First-principles data

According to r2SCAN, NbVO5 (P4/nmm) has a computed minimum direct energy gap of 2.066 eV.